Simulation summary

We ran MACE-MPA-0 (machine-learned potential) on the Ta-Mo-Co compound TaMoCo₆ in P4/mmm and found that its lowest optical phonon frequency at Γ (imaginary shown as negative) is 116.5 cm-1.
When B1 zinc(II) oxide (+2% [110] uniaxial strain, lateral dimensions fixed) is calculated with rigid-ion Morse (force field), the lowest optical phonon frequency at Γ (imaginary shown as negative) is 292.3 cm-1.
We ran PET-OMat-S (machine-learned potential) on the Au-Ni-Sn compound AuNiSn₂ in P3m1 and found that its lowest optical phonon frequency at Γ (imaginary shown as negative) is 38.39 cm-1.
We ran PBEsol on Li₄AsH in I4₁/a (-2.25% [001] uniaxial strain, lateral dimensions fixed) and found that its lowest optical phonon frequency at Γ (imaginary shown as negative) is 73.25 cm-1, its mean electronic dielectric constant ε∞ is 7.511 and its long-wavelength index of refraction (isotropic average) is 2.741.
When the Au-Ag-In compound Au₃AgIn in P3m1 is calculated with PET-OMat-S (machine-learned potential), the lowest optical phonon frequency at Γ (imaginary shown as negative) is 45.62 cm-1.
We ran PBEsol on Ag2PbAsI in P3m1 (+1.5% biaxial strain in the (0001) plane, other dimensions held) and found that its lowest optical phonon frequency at Γ (imaginary shown as negative) is 20.35 cm-1.
When the lead tin ruthenium oxide Pb₂SnRuO₆ in P4/mmm is calculated with SevenNet-l3i5 (machine-learned potential), the lowest optical phonon frequency at Γ (imaginary shown as negative) is -98.71 cm-1.
We ran PET-OMat-S (machine-learned potential) on Ga2AlPAs2 in Imm2 and found that its lowest optical phonon frequency at Γ (imaginary shown as negative) is 70.96 cm-1.
When ZrS3 in P21/m (-1% biaxial strain in the (001) plane) is calculated with GFN1-xTB (tight binding) (remark: doubtful: it relaxed to a cell whose proportions differ from the given one's by over 8%), the lowest optical phonon frequency at Γ (imaginary shown as negative) is 78.27 cm-1.
When the Ag-Hg-Bi compound Ag₂HgBi in F4̄3m is calculated with PET-MAD-S 1.6 (machine-learned potential), the lowest optical phonon frequency at Γ (imaginary shown as negative) is 39.79 cm-1.
We ran PET-MAD-S 1.6 (machine-learned potential) on CdHg2SeTe2 in P3m1 and found that its lowest optical phonon frequency at Γ (imaginary shown as negative) is 14.90 cm-1.
When Mg3Sb2 in P-3m1 is calculated with optB86b-vdW, the lowest optical phonon frequency at Γ (imaginary shown as negative) is 73.30 cm-1.
When InAl₄BN₆ in P3m1 is calculated with PET-OMat-S (machine-learned potential), the lowest optical phonon frequency at Γ (imaginary shown as negative) is 62.34 cm-1.
When the tungsten molybdenum sulfide WMo₃S₈ in Cm (+1.5% [001] uniaxial strain, lateral dimensions fixed) is calculated with PBE+D3(BJ), the lowest optical phonon frequency at Γ (imaginary shown as negative) is 34.26 cm-1, the mean electronic dielectric constant ε∞ is 12.80 and the long-wavelength index of refraction (isotropic average) is 3.578.
We ran PBE on the tungsten molybdenum oxide W₃MoO₁₂ in P4 (-2% (001) biaxial strain) and found that its lowest optical phonon frequency at Γ (imaginary shown as negative) is -162.2 cm-1.
When Al₂BN₃ in P3m1 is calculated with PBEsol, the lowest optical phonon frequency at Γ (imaginary shown as negative) is 120.5 cm-1, the mean electronic dielectric constant ε∞ is 4.823, the long-wavelength index of refraction (isotropic average) is 2.196 and the optical birefringence (extraordinary minus ordinary) is -0.014.
When NiAs-type nickel monotelluride (-3% [0001] uniaxial strain) is calculated with LDA, the lowest optical phonon frequency at Γ (imaginary shown as negative) is 95.62 cm-1.
We ran PBE on GeTi₂O₆ in C2 and found that its lowest optical phonon frequency at Γ (imaginary shown as negative) is 83.19 cm-1.
When WSiC₂ in P3m1 (+2.25% (0001) biaxial strain) is calculated with r²SCAN, the lowest optical phonon frequency at Γ (imaginary shown as negative) is 164.2 cm-1.
When the Fe-Co-Ni compound Fe₄CoNi₅ in P4/mmm is calculated with PET-OMat-S (machine-learned potential), the lowest optical phonon frequency at Γ (imaginary shown as negative) is 67.57 cm-1.
We ran bond-order (force field) on zinc-blende GaAs in F-43m (+3% biaxial strain in the (001) plane, other dimensions held) and found that its lowest optical phonon frequency at Γ (imaginary shown as negative) is 283.4 cm-1.
When the hafnium tantalum niobium nitride HfTa₂Nb₂N₅ in R3̄m is calculated with PET-OMat-S (machine-learned potential), the lowest optical phonon frequency at Γ (imaginary shown as negative) is 69.66 cm-1.
We ran PET-OMat-S (machine-learned potential) on the Co-Cu compound Co₇Cu₃ in Amm2 and found that its lowest optical phonon frequency at Γ (imaginary shown as negative) is 70.01 cm-1.
When Cd3SeTe2 in P-3m1 is calculated with PBEsol, the lowest optical phonon frequency at Γ (imaginary shown as negative) is 23.05 cm-1.